Computed values

When a surface Hf atom (bonded to 4 F and O, and to O and C of the adsorbate; 0.2 Å below the adsorbate-free surface's top heavy atom) beside intact adsorbed AlMe2(OiPr) on F-terminated m-HfO2(-111) (18.3 F nm⁻²) (θ = 0.76 nm⁻²) is calculated with r²SCAN on r²SCAN+rVV10 geometries (remark: the surface is metastable, as it has a lower form; a bond of the surface opens; less sure, as electrons probably drifted into a level that the hole pulls down), the Bader charge of Hf (with the core hole, counting its charge) is 2.90 e.